Computed values

With PBE, we obtain for PtSbTe (space group P2₁3, no. 198) a formation energy of -0.4 eV per atom.
Calculations on the tungsten molybdenum boride WMo₂B₂ (space group P4/mbm, no. 127) with r2SCAN yield a formation energy of -0.4 eV per atom.
Calculations on MnSO₄ (space group Pmn2₁, no. 31) with r2SCAN+U yield a formation energy of -1.8 eV per atom. Experimentally, MnSO4 (Cmcm) has a formation enthalpy of -254.6 kcal/mol (298 K, evaluated from literature data).
With r2SCAN+rVV10, we obtain for the magnesium hafnium oxide Mg₂HfO₄ (space group Imma, no. 74) a formation energy of -3.3 eV per atom.